First-principles data

At the WC level, tetragonal ordered Cs0.5K0.5InPb in P4mm, tetragonal (remark: doubtful) shows a density of states within about 0.2 eV of the Fermi energy of 0.169 states/eV per atom.

According to r2SCAN meta-GGA, cubic ZrFe4Pd in F-43m, cubic has a density of states within about 0.2 eV of the Fermi energy of 0.753 states/eV per atom, a spin polarisation near the Fermi level of -66.76 % and a maximum local spin moment of 2.667 μ_B.

At the optPBE-vdW level, cubic V6PtAl in Pm-3, cubic shows a density of states within about 0.2 eV of the Fermi energy of 1.444 states/eV per atom.

At the r2SCAN meta-GGA level, ZrNbTa2Ge2 in P4mm shows a density of states within about 0.2 eV of the Fermi energy of 0.404 states/eV per atom, a direction-averaged Drude plasma frequency of 4.146 eV, a ħω_p,ab of 4.692 eV, an intraband plasma energy for polarisation parallel to the c axis of 2.748 eV, a ⟨ρλ⟩ (orientational average) of 17.32 10⁻¹⁶ Ω m² and an in-plane ρ0 × λ (⊥ c) of 14.56 10⁻¹⁶ Ω m².

According to HSE06 hybrid DFT, cubic MgZrCu4 in F-43m, cubic has a density of states within about 0.2 eV of the Fermi energy of 0.331 states/eV per atom.

According to r2SCAN meta-GGA, tetragonal HfCuNi in I4mm, tetragonal has a density of states within about 0.2 eV of the Fermi energy of 0.361 states/eV per atom, a mean Fermi velocity ⟨vF⟩ of 5.132 10⁵ m/s, a direction-averaged Drude plasma frequency of 4.421 eV, a ħω_p,ab of 4.670 eV, an intraband plasma energy for polarisation parallel to the c axis of 3.875 eV and a ⟨ρλ⟩ (orientational average) of 14.13 10⁻¹⁶ Ω m².

According to BEEF-vdW, cubic Li3Tl in Fm-3m, cubic (at 3 GPa) has a density of states within about 0.2 eV of the Fermi energy of 0.366 states/eV per atom and a mean Fermi velocity ⟨vF⟩ of 8.899 10⁵ m/s.

At the r2SCAN meta-GGA level, orthorhombic WHfSi2 in Imm2, orthorhombic shows a density of states within about 0.2 eV of the Fermi energy of 0.367 states/eV per atom, a mean Fermi velocity ⟨vF⟩ of 5.230 10⁵ m/s, a direction-averaged Drude plasma frequency of 4.304 eV and a ⟨ρλ⟩ (orientational average) of 15.91 10⁻¹⁶ Ω m².